Simulation summary

Q: What does HSE06 give for the yttrium-tungsten pair (Y$_{\mathrm{Hf}}$–W$_{\mathrm{Hf}}$) in HZO (HfZrO$_{4}$) (Pc) (polar orthorhombic phase, Hf and Zr in alternate (001) planes, charge 0, spin 1/2, about C1 symmetry, nucleus: W with 7 O at 1.89 to 2.25 Å, part of the defect and with the most spin) (remark: transition-metal guests' couplings missed their lab check; much of the isotropic part may be the PAW potential's error; the PAW potential made test molecules' isotropic parts too large; the orbital term is left out, and may be large; the isotropic part lacks core polarization; in a test radical the isotropic part was over 25% off the all-electron value)?
A: The ¹⁸³W hyperfine tensor principal value of smallest magnitude is -110 MHz, the intermediate-magnitude principal value of A(¹⁸³W) is -171 MHz and the tungsten-183 hyperfine interaction tensor eigenvalue of greatest magnitude is -239 MHz.